First-principles data

formula	space group	system	functional	remark	result
splitting of surface-bound SiH$_3$N(CH$_3$)$_2$ into adsorbed SiH$_2$N(CH$_3$)$_2$ and one hydrogen adatom on the silicon-terminated (112) face of tetragonal MoSi$_2$ precovered with 5.6 iodine atoms per square nanometer	-	1.24 nm² of surface per periodic cell	r2SCAN+rVV10//rev-vdW-DF2	the same calculation in rev-vdW-DF2 missed its lab check on clean surfaces' barriers; the surface itself rearranges; the layer rearranges into a higher form than its reference, and a lower one may exist; the search may have missed a lower arrangement of the layer; it binds differently on the clean surface	transition-state destabilization relative to the clean surface, both energies referenced to the gas (positive = less stable) 0.98 eV
C	Fd-3m, cubic	Mg$_\text{C}$–B$_\text{C}$, charge state -1, C_3v symmetry	HSE06 at r2SCAN's lattice	-	⟨d(B–C)⟩ over 3 C neighbors of the defect B 1.516 Å
MgZn$_3$Se$_4$	P-43m, cubic	Ta$_\text{Zn}$, ordered alloy	HSE06 hybrid DFT	-	highest stable defect charge state 3 e; lowest stable defect charge state 0.00 e
monoclinic ZrO$_2$	P2$_1$/c, monoclinic	Ti$_\text{Zr}$–Ga$_\text{Zr}$, charge 0, spin 1/2, about C1 symmetry, nucleus: Ti with 7 O at 1.85 to 2.48 Å, part of the defect, 1.96 Å from the atom with the most spin	r2SCAN on HSE06 geometries	transition-metal guests' couplings missed their lab check; a lower, rearranged state exists; much of the isotropic part may be the PAW potential's error; the orbital term is left out, and may be large; in a test radical the isotropic part was over 25% off the all-electron value	⁴⁷Ti isotropic hyperfine coupling constant 6.82 MHz
β-Si$_3$N$_4$(0001) with surface densities of 6.0 nm⁻² for NH$_2$ and 6.0 nm⁻² for NH	-	band of the twist of BH2 bonded to B and N (one mode per cell) at the reacting site after the step N-H* + B2H6 → N-B2H5* + H2, cell covering 1.5 square nanometres	DFT (PBEsol)	such values missed their lab check in r2SCAN+rVV10; the product may have lower forms	harmonic vibrational frequency 879 cm⁻¹
fluorinated ZnO(10-10) (wurtzite) with F at 11.9 per nm²	-	Zr atom (in Cl3Zr; bonded to 3 Cl, and to 2 F and O of the surface) of reacted ZrCl4 (split into Cl3F2Zr (with F2 from the slab, on O and Zn) and Cl (on Zn)), θ = 0.75 nm⁻²	PBEsol ΔSCF on r2SCAN+rVV10 geometries	not checked against measurements; the surface is metastable, as it has a lower form; other products may be lower; less sure, as electrons probably drifted into a level that the hole pulls down; less sure for a transition metal in a compound	Zr 3d5/2 binding energy shift relative to Zr bonded to 4 Cl in gas-phase ZrCl$_4$ -0.04 eV
pristine Au(111)	-	ordered monolayer of the amine C4H11N (R-NH2 → RNH2*, R = butyl), 3.92 molecules/nm², 2 per cell	rev-vdW-DF2	this kind of calculation missed its lab check; without the herringbone reconstruction; not every molecule is bonded to the surface	film thickness from the topmost atom of the uncoated substrate to the topmost atom of the monolayer, ignoring hydrogen 5.4 Å
SiO$_2$ (10-10) surface	P3$_1$21, trigonal	α-quartz structure, 17.0 Å slab, a corrugated cut whose sides interlock by 1.15 Å, with O outermost on both sides, reconstructed in a cell of 7.31 × 7.31 Å at 96°, on one of the slab's two faces, for the O atom 1.16 Å below the outermost atom	r2SCAN meta-GGA	the slab may have begun to change phase, so it may depend on the thickness; may depend on the slab's thickness	q$_{Bader}$ -1.63 e; nearest O–Si separation 1.627 Å
m-phase Hf$_{0.5}$Zr$_{0.5}$O$_2$ (P21/c), La dopant at 6.25% of cation sites, O vacancies at 1.56% (charge-compensating) and 1.56% (uncompensated) of O sites	-	fully relaxed Hf$_{15}$Zr$_{15}$La$_2$O$_{62}$ supercell, one special quasi-random structure	HSE06 on r2SCAN+rVV10 geometries	not checked against measurements	calculated bandgap energy (counting any defect levels) 1.1 eV
gaseous Nb(SiMe3)Cl4	-	name: tetrachloro(trimethylsilyl)niobium	binary-encounter-Bethe (BEB) theory on Hartree-Fock orbitals with an ωB97M-V threshold	not checked against measurements	total electron-impact ionization cross section at 70 eV 27.4 Å²; total electron-impact ionization cross section at 100 eV 26.5 Å²; total electron-impact ionization cross section at 200 eV 20.7 Å²; total electron-impact ionization cross section at 500 eV 12.0 Å²; total electron-impact ionization cross section at 1000 eV 7.20 Å²
the reaction Si2Cl6* → 2 SiCl3* on Si-terminated TaSi2(10-12) precovered with 15.7 F per nm²	-	1.53 nm² cell	optB88-vdW//rev-vdW-DF2	the same calculation in rev-vdW-DF2 missed its lab check on clean surfaces' barriers; the layer has a lower arrangement that the search missed; the barrier may be far too high, as the path may not begin at the reactant's lowest pose; the surface itself rearranges; counts from the reactant's rearranged layer; the top may be too high, as its layer is in a higher form than the reactant's; the search may have missed a lower arrangement of the layer; may include a further rebuilding of the surface; further bonds break past the saddle	apparent activation energy relative to the gas-phase reactant 3.45 eV; transition-state destabilization relative to the clean surface, both energies referenced to the gas (positive = less stable) 3.46 eV
a-In–Ga–Zn–O with cation ratio In:Ga:Zn = 4:1:1	-	O atom (bonded to 2 In, 1 Ga and 1 Zn; 3.72 Å from the defect) at an O vacancy (charge +2; the missing O was bonded to 4 In; nearest metals In at 2.0 Å, In at 2.3 Å, In at 2.5 Å, In at 2.6 Å and In at 3.1 Å)	HSE06 on r2SCAN geometries	such values missed their lab check; a learned potential made the glass; includes a lasting rearrangement of the glass	oxygen-17 quadrupolar coupling C_Q -1.57 MHz